Computed values

[r2SCAN] Mo4Nb5 (#139): elastic tensor component C11 = 363 GPa, elastic tensor component C12 = 142 GPa, elastic tensor component C13 = 139 GPa, elastic tensor component C33 = 389 GPa, elastic tensor component C44 = 62.8 GPa, elastic tensor component C66 = 61.1 GPa
[r2SCAN] Mg2PO4Cl (#33): elastic tensor component C11 = 143 GPa, elastic tensor component C12 = 57.1 GPa, elastic tensor component C13 = 45.7 GPa, elastic tensor component C22 = 122 GPa, elastic tensor component C23 = 54.1 GPa, elastic tensor component C33 = 160 GPa